Computed values

Formula & Method & Remark & Result \\
\hline
monoclinic MgWO4(010) with a tetragonal MgF2(100) overlayer & r2SCAN+rVV10 & - & work of separation 0.550 J/m²; shortest distance across 1.97 Å; interface dipole 1.48 eV \\
tetragonal HfO2(101) with a hexagonal Cr2AlC(0001) overlayer & r2SCAN+rVV10 & this method failed a lab check: work of separation & work of separation 2.27 J/m² \\